Computed values

r²SCAN molecular dynamics gives the recoil ejection of GeH2 from the surface of dimerized Si₀.₅Ge₀.₅(100) (2×1) precovered with one H per dimer atom and loaded with an additional 0.8 HCl per nm² (kick along the outward normal to the group GeH2 as a whole, which has 1 Ge-Si and 1 Ge-Ge bonds to the surface and whose Ge lies 1.76 Å below the highest atom, 1.22 nm² cell at 0 K, one trajectory after a recoil of 5.417 eV) a largest displacement of any substrate atom when the GeH₂ fragment breaks free of the surface of 0.55 angstrom.
rev-vdW-DF2//r²SCAN+rVV10 gives the reaction C5H9O2* + H2 → tBuCOOH + H* at a full inhibitor layer of pivalic acid (bound by tBuCOOH + OH* → C5H9O2* + H2O; 0.7 per nm²) on model SiOCH: methylated a-SiO₂, 2.8 Si-CH₃ nm⁻², 1.4 OH nm⁻² (supercell area of 1.45 nm²) (remark: r2SCAN+rVV10 missed its lab check on layers' densities and losses; one patch of a glass that a learned potential made; the slab may have a lower form) a barrier height measured from the adsorbed state of 1.72 eV, a transition-state energy relative to the separated reactants of 1.61 eV, an energy of the adsorbed products relative to the separated reactants of 0.74 eV, a ΔE_r for non-interacting reactants going to non-interacting products of 1.07 eV and an E_des of the gaseous product of 0.33 eV.
scalar-relativistic MP2 predicts that the Ne–Al pair (neutral atoms, isolated) (lowest electronic state found, head-on collision, vs. center-of-mass energy) (remark: not checked against measurements) has a closest-approach distance at 1000 eV of 0.3344 angstrom and a closest-approach distance at 3000 eV of 0.2022 angstrom.
r²SCAN gives a freestanding 4.04-nm-thick (110)-oriented thin film of tungsten (W) in Im-3m (18 ML thick) a density of states at the Fermi level of 0.435 states/(eV atom).
r²SCAN+rVV10 gives an F atom (bonded to C; one of 2 alike) of intact adsorbed CHF3 on amorphous HfO2 with 6.7 OH per nm² (coverage 0.84 per nm²) (remark: one small patch, and a learned potential made the glass) a fluorine–carbon bond length of 1.34 angstrom and a height h above the top non-H atom of the adsorbate-free slab of 0.2 angstrom.
r²SCAN+rVV10 predicts that the reaction PH3(g) → PH2* + H* (dissociative adsorption) at the two atoms of one dimer (bare Si and bare Si) on clean Si(001)-2×1, with one Sn atom just under the site (2.36 nm² cell) has a new P-Si bond length in the product of 2.27 angstrom and a new H-Si bond length in the product of 1.49 angstrom.
ωB97M-V//ωB97X-D3(BJ) predicts that the gas-phase dissociative ionization e⁻ + ZrCl3(NEt2) → ZrCl2(NEt2) + Cl⁺ + 2 e⁻ (remark: not checked against measurements) has a thermochemical threshold at 0 K of 18.01 eV.
binary-encounter-Bethe (BEB) theory on Hartree-Fock orbitals with an ωB97M-V threshold gives gaseous GaF3 (name: gallium trifluoride) (remark: not checked against measurements; its ionization threshold is unsure) a total electron-impact ionization cross section at 15 eV of 0.00338 Å², a total electron-impact ionization cross section at 20 eV of 0.505 Å², a total electron-impact ionization cross section at 30 eV of 2.10 Å², a total electron-impact ionization cross section at 50 eV of 3.95 Å², a total electron-impact ionization cross section at 70 eV of 4.85 Å² and a total electron-impact ionization cross section at 100 eV of 5.35 Å².
transition-state theory with Eckart tunneling on PW6B95-D3(BJ)//ωB97X-D3(BJ) gives gas-phase silyl group transfer between GeCl₄ and SiHCl₃ producing GeCl₃SiCl₃ and HCl (remark: not checked against measurements) a log10 k at 100 °C (high-pressure limit, k in cm³ molecule⁻¹ s⁻¹) of -49.5, a log10 k at 200 °C (high-pressure limit, k in cm³ molecule⁻¹ s⁻¹) of -42.1, a log10 k at 300 °C (high-pressure limit, k in cm³ molecule⁻¹ s⁻¹) of -37.3 and a log10 k at 400 °C (high-pressure limit, k in cm³ molecule⁻¹ s⁻¹) of -33.8.
r²SCAN predicts that an O atom (bonded to 4 In; 3.20 Å from the defect) at an O vacancy (charge +2; the missing O was bonded to 4 In; nearest metals In at 2.2 Å, In at 2.5 Å, In at 2.9 Å, In at 3.0 Å and In at 3.6 Å) in non-crystalline In₂O₃ (remark: such values missed their lab check; a learned potential made the glass) has a ¹⁷O NMR quadrupolar coupling parameter C_Q of 2.89 MHz and an EFG tensor asymmetry of 0.43.
PBE0-D3(BJ)//ωB97X-D3(BJ) predicts that gas-phase CN homolysis to N and C (parent molecule: cyano radical) (remark: not checked against measurements) has a D_0 of 7.60 eV.
HSE06 on r²SCAN+rVV10 geometries gives polar orthorhombic (Pca21) HfO₂ with Be on 6.25% of the cation sites and compensating vacancies on 3.12% of the O sites (no applied stress, one quasirandom Hf₃₀Be₂O₆₂ supercell, single-domain homogeneous reversal, Pbcm-mediated, O crossing from one side of the cation planes to the other) (remark: not checked against measurements) a switching barrier E_b of 186.0 meV per formula unit.
ωB97M-V//ωB97X-D3(BJ) gives gaseous Co(acac) (name: (acetylacetonato)cobalt) (remark: not checked against measurements; not a one-electron transition, so may not be a spectrum's first strong band) a vertical detachment energy (VDE) of the anion of 0.57 eV.
B2GP-PLYP-D3(BJ)//ωB97X-D3(BJ) predicts that the formation of the HfCl₂⁺/H⁻ ion pair in electron collisions with free HfHCl₂ molecules (remark: not checked against measurements) has a thermochemical threshold at 0 K of 9.93 eV.
LAK on r²SCAN geometries gives an In atom (bonded to 5 O at 2.05 to 2.27 Å) in amorphous InGaZnO_x (In/Ga/Zn molar ratio 3/1/1) (quenched sample no. 1, free of defects) (remark: such values missed their lab check, which had only other elements; a learned potential made the glass) a ¹¹⁵In quadrupolar coupling constant C_Q of 325 MHz.
r²SCAN+rVV10 predicts that Al-doped antipolar orthorhombic Pbca Hf₀.₅Zr₀.₅O₂ with 18.8% Al on the cation sites and 4.69% charge-compensating O vacancies on the O sites (zero stress, one Hf₁₃Zr₁₃Al₆O₆₁ special quasirandom structure (SQS)) has an effective coordination number of oxygen of 3.1 and a d_mean(O), bond length of 2.070 angstrom.
r²SCAN ΔSCF on r²SCAN+rVV10 geometries predicts that a Mo atom (in ClMoO2; bonded to 2 O and Cl, and to Si of the surface) of the adsorbed product of the step Si-H* + MoO2Cl2 → Si-MoO2Cl* + HCl on (0001)-oriented 4H-SiC with all top-layer Si atoms capped 1:1 by H (surface coverage 1.02 nm⁻²) (remark: its lab check passed, but had no case like this; its calibration, in a metal, may not carry over; the product may have lower forms; less sure, as electrons probably drifted into a level that the hole pulls down; less sure for a transition metal in a compound) has a binding energy E_b of the molybdenum 3d5/2 level with respect to the vacuum level of the surface without adsorbates (calibrated to one measured line) of 236.60 eV.
r²SCAN predicts that an O atom (bonded to 1 In, 1 Ga and 1 Zn; to 2 In, 1 Ga and 1 Zn without the defect; 2.71 Å from the defect) at interstitial H (charge -1; as a hydroxyl; nearest metals In at 2.7 Å, In at 2.8 Å, In at 2.9 Å, Ga at 2.9 Å and Ga at 2.9 Å) in amorphous InGaZnO_x (In/Ga/Zn molar ratio 2/1/1) (remark: such values missed their lab check; a learned potential made the glass; metals trap two of the electrons, and in HSE06 such forms are almost never as stable as charge +1; includes a lasting rearrangement of the glass) has a ¹⁷O NMR quadrupolar coupling parameter C_Q of -4.16 MHz and an EFG tensor asymmetry of 0.60.
r²SCAN+rVV10 predicts that the reaction Si-O + HCl → Si-Cl + H-O of one molecule with one Si-O bond in Si₃₂P₄O₇₄ supercell representing PSG with Si/P = 8 (single typical site, bond length 1.63 Å, target Si coordination: 4 O, leaving O coordination: 2 Si, bond angle at O: 156°, molecule alongside but not yet reacted) (remark: the glass is a bond-switching model) has a net Bader charge of the silicon atom under attack of 3.27 e, a partial charge (Bader) on the leaving O of -1.64 e, a Bader charge q of the Cl from the incoming molecule of -0.35 e and a QTAIM charge of the transferred H atom of 0.34 e.
ωB97M(2) with measured sublimation enthalpies predicts that the reaction Ir(C2H4)2(acac)(g) + 7 HCOOH(g) → Ir(s) + 16 CO(g) + 29/2 H2(g) (acac: acetylacetonate) (remark: the same calculation in ωB97M-V missed its lab check) has a heat of reaction at 298 K (ΔH) of 12.49 eV.
rev-vdW-DF2 predicts that *CH₃C(CH₂)NCHC → *CH₂C(CH₂)NCHC + *H on NiSi₂(111) (Si-terminated) (remark: this method missed its lab check) has an energy barrier for the surface reaction from the adsorbed initial state of 0.67 eV.
r²SCAN+rVV10 predicts that 1,2,4-triazole adsorbed on bare Cu2O(111) (adsorbed without dissociation, 0.81/nm²) has a shortest interfacial N-Cu bond, adsorbate N to substrate Cu of 1.86 angstrom, a N-H(ads)···O hydrogen bond length (shortest, H···O) of 1.68 angstrom, a largest N-H bond length change upon adsorption of 0.042 angstrom, a largest C-N bond length change upon adsorption of -0.018 angstrom and a largest N-N bond length change upon adsorption of 0.007 angstrom.
r²SCAN+rVV10 gives SiH2 adsorbed on Si(100)-(2×1), with one H on each dimer atom (coverage 0.85 per nm², reacted: its Si on 2 Si, inserted into a surface bond, and in the surface 1 Si-Si bond opened) (remark: not checked against measurements; other products may be lower) a reaction energy for chemisorption from the gas, with reaction at the surface (negative = exothermic) of -3.25 eV.
ωB97X-D3(BJ) gives the gas-phase reaction MoO2Br2 + cyclo[OSiH2OSiH2OSiH2OSiH2] → MoO2(OSiH2OSiH2OSiH2OSiH2Br)Br (second reactant: a molecular model of a siloxane ring of four Si; surface modeled: silica) a molybdenum–bromine distance across the broken bond in the product of 5.17 angstrom and a BO_Mayer(Mo–Br) of the broken bond in the product of 0.00.